Q: What does HSE12+SOC give for the (110) surface of ZrW2MoN2 (P4mm) (8.5 Å film) (remark: doubtful: it includes the strain energy of another functional's geometry)?
A: The specific surface energy is 2.15 J m-2.